{"formula": "HfCo2Ga", "sg": "Fm-3m, No. 225", "case": "neutral vacancy on the Ga sublattice, 32-atom simulation cell", "xc": "SOGGA11", "density of states within about 0.4 eV of the Fermi energy [states/eV per atom]": 0.677, "spin polarization near EF [%]": 20.39, "total spin magnetic moment of the cell [μ_B]": 4.683, "largest atomic spin magnetic moment [μ_B]": 0.374}
{"formula": "V3S4", "sg": "P6_3/m, No. 176", "case": "substitutional Cl impurity at the S site (4-fold site), 1-in-16 replacement", "xc": "r2SCAN", "density of states within about 0.4 eV of the Fermi energy [states/eV per atom]": 0.452}
{"formula": "CaPdIn", "sg": "P31m, No. 157", "case": "substitutional Au impurity at the Pd site (next to 3 Ca and 6 In), 1-in-9 replacement", "xc": "HSE06", "density of states within about 0.4 eV of the Fermi energy [states/eV per atom]": 0.403}
{"formula": "IrCoGe2Si2", "sg": "C2/m, No. 12", "xc": "mBEEF", "density of states within about 0.4 eV of the Fermi energy [states/eV per atom]": 0.362}
{"formula": "HfZr5Ru4", "sg": "P4/mmm, No. 123", "case": "substitutional Pt impurity at the Ru site (site 1 of 2), 25% Pt doping", "xc": "r2SCAN-L", "density of states within about 0.4 eV of the Fermi energy [states/eV per atom]": 0.714}
{"formula": "Cu3SbSe4", "sg": "I-42m", "case": "Mn substituting for Sb, 1 in 4", "xc": "PBEsol", "density of states within about 0.4 eV of the Fermi energy [states/eV per atom]": 0.445, "spin polarization near EF [%]": 7.60, "total spin magnetic moment of the cell [μ_B]": 2.894, "largest atomic spin magnetic moment [μ_B]": 3.311}
{"formula": "FeZn6", "sg": "Fm-3m, No. 225", "case": "substitutional Ni impurity at the Fe site, 1-in-4 replacement", "xc": "OFR2", "density of states within about 0.4 eV of the Fermi energy [states/eV per atom]": 0.365, "spin polarization near EF [%]": -6.57, "total spin magnetic moment of the cell [μ_B]": 5.306, "largest atomic spin magnetic moment [μ_B]": 1.874}
{"formula": "TaVSi", "sg": "P-62m, No. 189", "case": "neutral H interstitial, 27-atom simulation cell", "xc": "PBEsol", "density of states within about 0.4 eV of the Fermi energy [states/eV per atom]": 0.894, "spin polarization near EF [%]": -1.00, "total spin magnetic moment of the cell [μ_B]": 0.852, "largest atomic spin magnetic moment [μ_B]": 0.112}
{"formula": "W6Mo3Cr3C2N10", "sg": "Cm, No. 8", "xc": "r2SCAN", "remark": "doubtful: the cells may be in different spin or electronic states, so their differences needn't come from the stated change", "density of states within about 0.4 eV of the Fermi energy [states/eV per atom]": 0.448, "mixing energy relative to W2MoCrN4 and W2MoCrC4 in the P-62m structure [meV per atom]": -2.675}
{"formula": "La5Cu4P4O4Cl2", "sg": "I4/mmm, No. 139", "xc": "vdW-DF3-opt1", "density of states within about 0.4 eV of the Fermi energy [states/eV per atom]": 0.172}
{"formula": "Y2AlCo2Ir", "sg": "C2/m, No. 12", "xc": "SCAN+rVV10", "density of states within about 0.4 eV of the Fermi energy [states/eV per atom]": 0.924}
{"formula": "Ca4Bi2Sb", "sg": "I-42d, No. 122", "xc": "HSE06", "density of states within about 0.4 eV of the Fermi energy [states/eV per atom]": 0.502}
{"formula": "Mg3Au2In", "sg": "Pmc2_1, No. 26", "case": "substitutional Zn impurity at the In site, 1-in-4 replacement", "xc": "r2SCAN+SOC", "density of states within about 0.4 eV of the Fermi energy [states/eV per atom]": 0.284}
{"formula": "Sr2Pd4As3", "sg": "I-4m2, No. 119", "case": "substitutional In impurity at the Pd site (3-fold site), 1-in-20 replacement", "xc": "r2SCAN", "density of states within about 0.4 eV of the Fermi energy [states/eV per atom]": 0.354}
{"formula": "Ti4W4C5", "sg": "R3m, No. 160", "case": "substitutional Zr impurity at the Ti site (3-fold site), 1-in-8 replacement", "xc": "PBEsol", "density of states within about 0.4 eV of the Fermi energy [states/eV per atom]": 0.459}
{"formula": "PtHg4Cu3", "sg": "Pmmm, No. 47", "xc": "r2SCAN+SOC", "density of states within about 0.4 eV of the Fermi energy [states/eV per atom]": 0.289}
{"formula": "NbRh", "sg": "P4/mmm, No. 123", "xc": "AM05", "density of states within about 0.4 eV of the Fermi energy [states/eV per atom]": 0.856}
{"formula": "Sr2Au4ZnGe3", "sg": "P-4m2, No. 115", "case": "neutral vacancy on the Ge sublattice (5-fold site), 30-atom simulation cell", "xc": "r2SCAN+D3(BJ)-ATM", "density of states within about 0.4 eV of the Fermi energy [states/eV per atom]": 0.384}
{"formula": "Ca2LaAl9", "sg": "C2/m, No. 12", "case": "neutral La self-interstitial, 36-atom simulation cell", "xc": "optB88-vdW", "density of states within about 0.4 eV of the Fermi energy [states/eV per atom]": 0.440}
{"formula": "RhBi4", "sg": "C2/m, No. 12", "case": "neutral vacancy on the Bi sublattice, 30-atom simulation cell", "xc": "PBEsol", "density of states within about 0.4 eV of the Fermi energy [states/eV per atom]": 0.532}
{"formula": "LaRh2PtB", "sg": "P4/mmm, No. 123", "case": "neutral N interstitial, 30-atom simulation cell", "xc": "PBEsol", "density of states within about 0.4 eV of the Fermi energy [states/eV per atom]": 0.284}
{"formula": "LaTiAlGe2", "sg": "I-4m2, No. 119", "case": "substitutional W impurity at the Ti site, 1-in-5 replacement", "xc": "r2SCAN+D3(BJ)-ATM", "density of states within about 0.4 eV of the Fermi energy [states/eV per atom]": 0.690}
{"formula": "TaMo3S7Te", "sg": "P3m1", "case": "neutral Mo interstitial, 36-atom cell", "xc": "rVV10", "density of states within about 0.4 eV of the Fermi energy [states/eV per atom]": 0.300}
{"formula": "Ba3Li2ZnCd3Ga6", "sg": "C2, No. 5", "xc": "PBEsol", "density of states within about 0.4 eV of the Fermi energy [states/eV per atom]": 0.550, "mixing energy relative to BaZnCdGa2 and BaLiCdGa2 in the Imm2 structure [meV per atom]": -0.188}
{"formula": "HfTi5In6", "sg": "Immm, No. 71", "case": "neutral vacancy on the In sublattice (next to 1 Hf, 4 In and 7 Ti), 36-atom simulation cell", "xc": "r2SCAN+SOC", "density of states within about 0.4 eV of the Fermi energy [states/eV per atom]": 0.803}
{"formula": "V2AlC MAX phase", "sg": "P63/mmc", "case": "Hf substituting for V, 1 in 16", "xc": "HSE06", "density of states within about 0.4 eV of the Fermi energy [states/eV per atom]": 0.392}
{"formula": "MnAu5Cu", "sg": "P4/mmm, No. 123", "case": "neutral Mn self-interstitial, 28-atom simulation cell", "xc": "r2SCAN", "density of states within about 0.4 eV of the Fermi energy [states/eV per atom]": 0.292, "spin polarization near EF [%]": -19.17, "total spin magnetic moment of the cell [μ_B]": 22.61, "largest atomic spin magnetic moment [μ_B]": 4.480}
{"formula": "Zr5Ni4Al", "sg": "P4/m, No. 83", "case": "substitutional Nb impurity at the Zr site (4-fold site), 1-in-15 replacement", "xc": "PBEsol", "density of states within about 0.4 eV of the Fermi energy [states/eV per atom]": 0.825}
{"formula": "Ca2VIr3", "sg": "P6_3/mmc, No. 194", "case": "substitutional Mo impurity at the vanadium site, 1-in-6 replacement", "xc": "PBEsol", "density of states within about 0.4 eV of the Fermi energy [states/eV per atom]": 0.708}
{"formula": "IrCuIn4", "sg": "Fmmm, No. 69", "case": "substitutional Ni impurity at the Cu site, 1-in-4 replacement", "xc": "HISS", "density of states within about 0.4 eV of the Fermi energy [states/eV per atom]": 0.367}
{"formula": "Sr2Ag4In3Al", "sg": "P-4m2, No. 115", "case": "neutral Al-on-Ag antisite (site 3 of 3), 30-atom simulation cell", "xc": "PBEsol", "density of states within about 0.4 eV of the Fermi energy [states/eV per atom]": 0.486}
{"formula": "Y4InSnC2", "sg": "P-6m2, No. 187", "xc": "LDA", "density of states within about 0.4 eV of the Fermi energy [states/eV per atom]": 0.581}